Simulation summary

Y2Te2Se, sheet, two layers, parallel, Te over Te / r²SCAN+D3(BJ)-ATM / E_vac − E_VBM 6.15 eV
WSeTe, sheet, 180°-twisted bilayer, Te-on-W stacking / HSE06@PBE (remark: doubtful) / E_vac − E_VBM 5.46 eV
CoBr₂, sheet / rev-vdW-DF2 / E_vac − E_VBM 6.06 eV
Ga₂SeS, sheet, bilayer, 0° twist, S atop Ga / PBE+D3(BJ) (remark: doubtful) / E_vac − E_VBM 5.45 eV
WTe₂, sheet, bilayer, parallel stacking, Te over Te / HSE / E_vac − E_VBM 5.01 eV
WSSe, sheet, two layers, parallel, S over a hollow / PBE+D3(BJ) (remark: doubtful) / E_vac − E_VBM 4.25 eV
Sb2Se2Te, sheet, two layers, parallel, Se over Se / PBE+D3(BJ) (remark: doubtful) / E_vac − E_VBM 4.55 eV
Bi₂SeTe₂, sheet, bilayer, parallel stacking, Te over Te / HSE06@PBE (remark: doubtful) / E_vac − E_VBM 5.94 eV